Calculated properties

compound; space group; system; functional; remark; result
aluminum gallium phosphide AlGaP2; No. 59; (001) face, d_slab = 7.2 Å; PBEsol; doubtful; density of states within about 0.2 eV of the Fermi energy 0.266 states/eV per atom
vanadium tin selenide VSnSe4; No. 10; two-dimensional structure, 1L nanosheet; PBE+D3(BJ); -; "density of states within about 0.2 eV of the Fermi energy 0.498 states/eV per atom; spin polarisation in the vicinity of the Fermi level 60.66 %; maximum local spin moment 0.976 μ_B"
TaWSe4; C2/m; sheet, 1 layer; r2SCAN+rVV10; -; density of states within about 0.2 eV of the Fermi energy 0.510 states/eV per atom
TiSb2 (titanium diantimonide); No. 140; -; PBE; doubtful; density of states within about 0.2 eV of the Fermi energy 0.300 states/eV per atom
FeCoB2; Pmn21; -; r2SCAN; -; "density of states within about 0.2 eV of the Fermi energy 0.428 states/eV per atom; spin polarisation in the vicinity of the Fermi level -57.64 %; maximum local spin moment 1.665 μ_B"
lonsdaleite-type elemental tin; -; -; revPBE+D3(BJ); doubtful; density of states within about 0.2 eV of the Fermi energy 0.031 states/eV per atom
Si2C (disilicon carbide); No. 227; (001) face, d_slab = 4.0 Å; PBE; doubtful; density of states within about 0.2 eV of the Fermi energy 0.322 states/eV per atom
palladium platinum germanide Pd5PtGe3; No. 38; (010) face, d_slab = 5.8 Å; PBEsol; -; density of states within about 0.2 eV of the Fermi energy 0.323 states/eV per atom
(001) Ta3Ge2Si4 surface; No. 21; d_slab = 6.6 Å; PBEsol; -; density of states within about 0.2 eV of the Fermi energy 0.794 states/eV per atom
NaCl-type lutetium monobismuthide; -; -; PBEsol; -; "density of states within about 0.2 eV of the Fermi energy 0.151 states/eV per atom; average Fermi velocity 7.602 10⁵ m/s"
Cu (copper); No. 225; -; PBE+D3; -; "density of states within about 0.2 eV of the Fermi energy 0.299 states/eV per atom; average Fermi velocity 11.11 10⁵ m/s"
ScB2 (scandium diboride); -; (11-20) slab, thickness ≈ 11 Å, Al substituted for the outermost Sc; PBE; -; density of states within about 0.2 eV of the Fermi energy 0.263 states/eV per atom
(100) rutile vanadium(IV) oxide surface; -; d_slab = 6.8 Å; PBEsol; -; "density of states within about 0.2 eV of the Fermi energy 0.427 states/eV per atom; spin polarisation in the vicinity of the Fermi level 76.14 %; maximum local spin moment 1.442 μ_B"
Ta-Nb-Mo compound TaNbMo3; No. 160; -; PBE; -; "density of states within about 0.2 eV of the Fermi energy 0.530 states/eV per atom; arithmetic mean of the Voigt and Reuss shear moduli 91.99 GPa; VRH-averaged elastic modulus E 243.5 GPa; C11 351.0 GPa; C12 161.3 GPa; C13 183.6 GPa"
D022 TaAl3; I4/mmm; -; PBE; -; "density of states within about 0.2 eV of the Fermi energy 0.164 states/eV per atom; average Fermi velocity 3.468 10⁵ m/s"
strontium copper oxide Sr2CuO4; No. 139; (001) face, d_slab = 6.0 Å; LDA; doubtful; density of states within about 0.2 eV of the Fermi energy 0.389 states/eV per atom